When V4CuTe8 (space group F-43m) is calculated with PBEsol, the E_f is -0.29 eV per atom.
When Au3Cu3Ga (space group P6_3/m, no. 176) is calculated with PBEsol, the E_f is -0.09 eV per atom.
We ran PET-OMat-S (machine-learned potential) on Y3PdZn3Si2 (space group P-62m, no. 189) and found that its E_f is -0.71 eV per atom.
We ran PET-MAD-S 1.6 (machine-learned potential) on Y4As2PSb (space group Cmmm, no. 65) and found that its E_f is -1.72 eV per atom.